First-principles data

According to r2SCAN, Cs₂AlU₃O₁₂ (space group R3̄m) has a width of hyperbolic range of 0.00 eV and a mean interband ε2 from 800 to 2500 nm of 1.4.

At the r2SCAN level, Sc₃Cr₂Mn₇ (space group C2) shows a states at the Fermi level of 0.79 per eV per atom.